Simulation summary

| Compound | Space group | Case | Functional | Remark | Result |
|---|---|---|---|---|---|
| Pt adatom on Al/Pt-terminated fluorite PtAl2(110) | - | bulk-terminated surface | RPBE + transition-state theory with r2SCAN vibrations | the same calculation in r2SCAN missed its lab check on pure metals' adatoms; this ideal face wouldn't be stable in equilibrium | log10 of the defect diffusivity perpendicular to [1̄10] in cm²/s at 300 °C -21.5 |
| Ru vacancy on the Si-terminated (111) surface of CsCl-type RuSi | - | ideal bulk truncation, energetically most favorable termination | RPBE + transition-state theory with r2SCAN vibrations | the same calculation in r2SCAN missed its lab check on pure metals' adatoms; this ideal face wouldn't be stable in equilibrium | common logarithm of the diffusion coefficient of the individual defect in cm²/s at 300 °C -21.2; log₁₀ δD (surface mass transport, cm³/s, 100 °C, stoichiometric) -48.6; log₁₀ δD (surface mass transport, cm³/s, 300 °C, stoichiometric) -35.5; log₁₀ δD (surface mass transport, cm³/s, 400 °C, stoichiometric) -31.9 |
| orthorhombic ZrAl intermetallic | Cmcm | V_Zr center | r2SCAN + transition-state theory with r2SCAN vibrations | this method missed its lab check on diffusion in compounds; its lowest form is Al vacancy plus Al on Zr's site; uses lower magnetic states in which it wasn't relaxed | log₁₀ of the defect's own diffusivity parallel to b (cm²/s, not multiplied by defect concentration) at 300 °C -22.2 |
| orthorhombic RhSi (rhodium silicide) | Pnma | V_Si center | PBEsol + transition-state theory with r2SCAN vibrations | the same calculation in r2SCAN missed its lab check on diffusion in compounds | lg D of the migrating defect in the [100] direction (a axis), D in cm² s⁻¹, 300 °C -16.8 |
| Al vacancy on Al/Sc-terminated C15 Al2Sc(110) | - | ideal bulk truncation, energetically most favorable termination | RPBE + transition-state theory with r2SCAN vibrations | the same calculation in r2SCAN missed its lab check on pure metals' adatoms; its lowest form is Al vacancy plus Al on Sc's site plus Sc on Al's site; uses lower magnetic states in which it wasn't relaxed; this ideal face wouldn't be stable in equilibrium | log10 of the defect diffusivity perpendicular to [1̄10] in cm²/s at 300 °C -18.3; log10 of the surface diffusion coefficient for mass transport times layer thickness, δD_s in cm³/s, at 100 °C across [1̄10] for the stoichiometric crystal -45.6; log10 of the surface diffusion coefficient for mass transport times layer thickness, δD_s in cm³/s, at 300 °C across [1̄10] for the stoichiometric crystal -32.4; log10 of the surface diffusion coefficient for mass transport times layer thickness, δD_s in cm³/s, at 400 °C across [1̄10] for the stoichiometric crystal -28.7 |
| monoclinic CuAl intermetallic | C2/m | V_Cu center, unit cell angle β = 125° | PBEsol + transition-state theory with r2SCAN vibrations | the same calculation in r2SCAN missed its lab check on diffusion in compounds | lg D of the migrating defect in the [100] direction (a axis), D in cm² s⁻¹, 300 °C -12.2 |
| orthorhombic ScSi (scandium silicide) | Cmcm | V_Sc center | PBEsol + transition-state theory with r2SCAN vibrations | the same calculation in r2SCAN missed its lab check on diffusion in compounds | log10 D_d ∥ c (defect diffusivity in cm²/s, T = 300 °C) -21.1 |
| tetragonal Al₃Hf intermetallic | I4/mmm | Al-Hf divacancy, Al3Ti-type structure | RPBE + transition-state theory with r2SCAN vibrations | the same calculation in r2SCAN missed its lab check on diffusion in compounds; a lower path may exist | log10 D_d ∥ c (defect diffusivity in cm²/s, T = 300 °C) -19.7 |
| cubic Al₂Lu intermetallic | Fd3̄m | Al on Lu's site paired with one Lu vacancy | PBEsol + transition-state theory with r2SCAN vibrations | the same calculation in r2SCAN missed its lab check on diffusion in compounds | lg D of the migrating defect, D in cm² s⁻¹, 300 °C -13.0 |
| CoSi2 | Fm-3m | Co on Si's site paired with one Si vacancy | PBEsol + transition-state theory with r2SCAN vibrations | the same calculation in r2SCAN missed its lab check on diffusion in compounds; its lowest form is 2 × Si vacancy plus Co interstitial; the vibrations may not be converged with the k-points; a lower path may exist | lg D of the migrating defect, D in cm² s⁻¹, 300 °C -19.5 |
| tetragonal CuAl₂ intermetallic | I4/mcm | Cu-Al divacancy | r2SCAN + transition-state theory with r2SCAN vibrations | this method missed its lab check on diffusion in compounds; a lower path may exist | log10 of the defect diffusivity in the basal plane in cm²/s at 300 °C -9.4 |
| orthorhombic NiSi (nickel silicide) | Pnma | Ni-Si divacancy | r2SCAN + transition-state theory with r2SCAN vibrations | this method missed its lab check on diffusion in compounds | log₁₀ of the defect's own diffusivity parallel to b (cm²/s, not multiplied by defect concentration) at 300 °C -9.8 |